Calculated properties

Q: What does r2SCAN+rVV10 give for a shorted capacitor of polar (Pca21) Hf0.5Zr0.5O2 (001) between Ti-ended TiN(111) electrodes (8 cation planes thick, ordered alloy, rock-salt TiN strained to fit the film, abrupt single-domain model, polarization counted from cubic fluorite, polarized from bottom to top, with one O vacancy between cation planes 4 and 5 from the bottom, on a site that is fourfold in the bulk, one per 79 Å², neutral cell, planes counted from the interface that the polarization points away from) (remark: not checked against measurements; the film became distorted at an interface)?
A: The plane-resolved DOS at E = E$_F$ in cation plane no. 7 is 0.062 per eV per cation and the plane-resolved DOS at E = E$_F$ in cation plane no. 8 is 0.32 per eV per cation.